Simulation summary

Task: estimate the RPBE//rev-vdW-DF2 result for the reaction Ru(CH2CHCH2)(cod)* → Ru(CH2CHCH2)* + cod* on Ru(0001) (cod: 1,5-cyclooctadiene) (remark: this method puts whole depositions too far uphill).
Answer: reaction energy with each species adsorbed separately -0.31 eV

Task: estimate the RPBE//rev-vdW-DF2 result for the elementary step CH2OH* → HCHO* + H* at the Al/Sc-terminated (111) surface of Al3Sc (remark: not checked against measurements).
Answer: reaction energy with each species adsorbed separately -0.92 eV

Task: estimate the rev-vdW-DF2 result for CHC* → CH* + C* on O-precovered Mo(110) (6.2 O/nm²) (1.12 nm² of surface per periodic cell) (remark: not checked against measurements; the layer rearranges into a higher form than its reference, and a lower one may exist).
Answer: reaction energy with each species adsorbed separately -0.35 eV

Q: What does optB88-vdW//r2SCAN+rVV10 give for the reaction N-H* + MoO2Cl2 → N-MoO2Cl* + HCl on TiN(111), with a full layer of NH in the places of the next N (0.93 nm² cell) (remark: not checked against measurements)?
A: The ΔE_r for forming the adsorbed products from the non-interacting reactants is -1.21 eV, the overall reaction energy, separated reactants to separated products is -0.95 eV and the gaseous product desorption energy is 0.26 eV.

Task: estimate the rev-vdW-DF2 result for the reaction Ir(EtCp)(chd)* + O* → Ir(chd)* + cyclo[C(CH2CH3)(O)CHCHCHCH]* on Ir(111) (chd: 1,3-cyclohexadiene) (remark: this method puts whole depositions too far uphill).
Answer: reaction energy with each species adsorbed separately -2.47 eV

Q: What does r2SCAN+rVV10//rev-vdW-DF2 give for the reaction Rh(EtCp)(CO)2* → Rh(CO)2* + (EtCp)* on Rh(111) (remark: this method puts whole depositions too far uphill; the slab's lower magnetic state isn't used)?
A: The reaction energy with each species adsorbed separately is -0.96 eV.

Task: estimate the r2SCAN+rVV10 result for the reaction HfCl4 → HfCl3* + Cl* at a full inhibitor layer of butylphosphonic acid (bound by BuPO3H2 → PC4H10O3* + H*; 3.8 per nm²), less one molecule per cell, on bare TiSi2 (C54) (001) (cell footprint 1.57 nm²) (remark: not checked against measurements; other bonds change too; the slab has a lower form).
Answer: ΔE_r for forming the adsorbed products from the non-interacting reactants -1.57 eV

Q: What does HSE06-D3(BJ)//r2SCAN+rVV10 give for the reaction EtOH → OEt* + H* (by O-H scission; EtOH = ethanol) on amorphous TiO2 with 4.1 OH per nm² (1.46 nm² cell) (remark: not checked against measurements; one patch of a glass that a learned potential made)?
A: The ΔE_r for forming the adsorbed products from the non-interacting reactants is -0.59 eV.

Q: What does optB88-vdW//rev-vdW-DF2 give for SiClOC(CH3)(CHC(CH3)(O))* → SiOC(CH3)(CHC(CH3)(O))* + Cl* on Si-terminated CoSi2(111) (remark: not checked against measurements)?
A: The reaction energy with each species adsorbed separately is 0.57 eV.

Q: What does optB88-vdW//r2SCAN+rVV10 give for the reaction Hf(NMe2)4 → Hf(NMe2)3* + NMe2* (Hf(NMe2)4 = tetrakis(dimethylamido)hafnium) at a full inhibitor layer of pivalic acid (bound by tBuCOOH → C5H9O2* + ½ H2; 3.4 per nm²) on clean Cu(111) surface (cell footprint 1.48 nm²) (remark: not checked against measurements; the inhibitors move aside, over an unknown barrier)?
A: The ΔE_r for forming the adsorbed products from the non-interacting reactants is 1.59 eV.

Task: estimate the optB88-vdW//r2SCAN+rVV10 result for the reaction Hf(NMe2)4 → Hf(NMe2)3* + NMe2* (Hf(NMe2)4 = tetrakis(dimethylamido)hafnium) at a full inhibitor layer of 3-hexyne (bound by hexyne → C6H9* + ½ H2; 3.4 per nm²), less one molecule per cell, on clean Co(0001) surface (cell footprint 1.47 nm²) (remark: not checked against measurements).
Answer: ΔE_r for forming the adsorbed products from the non-interacting reactants 0.51 eV

Task: estimate the r2SCAN+rVV10 result for the ligand transfer Cl* + Zn(C2H5)2 → C2H5* + ZnCl(C2H5), which hands C2H5 to a top Co atom (originally bonded to 5 Cl) on CoCl2(10-14) (1.49 nm² cell) (remark: not checked against measurements; its electronic state is in doubt).
Answer: overall reaction energy, separated reactants to separated products 0.81 eV, final-state energy before desorption, relative to the separated reactants -0.49 eV and energy change on desorption of the gaseous product 1.30 eV

Q: What does RPBE//rev-vdW-DF2 give for the reaction between RuCl2(CO)3 and SiH3 adsorbates giving surface-bound RuCl(CO)3 and SiH3Cl on the (110) face of CsCl-type RuSi terminated by both ruthenium and silicon (remark: this method puts whole depositions too far uphill)?
A: The reaction energy with each species adsorbed separately is -0.72 eV.

Task: estimate the r2SCAN+rVV10 result for the reaction Si-CH3 + H2O → Si-OH + CH4 of one molecule with one Si-CH3 bond in Si27C18O45H54 model of porous organosilicate glass (SiCOH) with two methyls for every three silicon atoms (attack on Si bonded to 3 O and 1 C, cleaving one typical 1.84 Å bond to C that carries 3 H and 1 Si, at 111°, 111° and 112° to that bond) (remark: this method missed its lab check on reaction energies; the glass is a bond-switching model).
Answer: reaction energy ΔE (from the isolated molecule and bare glass, byproduct released as gas, negative if favorable) -1.20 eV

Q: What does r2SCAN+rVV10//rev-vdW-DF2 give for the decomposition step of surface-bound cyclic CH2CH2CH2CH2CH to cyclic CH2CH2CH2CHCH plus adsorbed H on Al/Co-terminated CoAl(110) (remark: not checked against measurements; the slab's lower magnetic state isn't used)?
A: The reaction energy with each species adsorbed separately is -0.93 eV.

Q: What does rev-vdW-DF2//r2SCAN+rVV10 give for the reaction Mo(NtBu)2(NMe2)2 → Mo(NtBu)2(NMe2)* + NMe2* (Mo(NtBu)2(NMe2)2 = bis(tert-butylimido)bis(dimethylamido)molybdenum) at a full inhibitor layer of ethanol (bound by EtOH → C2H5O* + ½ H2; 6.7 per nm²), less one molecule per cell, on clean W(110) surface (cell footprint 1.48 nm²) (remark: not checked against measurements; a product has no bond to the surface, and might desorb; the reference layer relaxed to a lower form)?
A: The ΔE_r for forming the adsorbed products from the non-interacting reactants is 0.91 eV.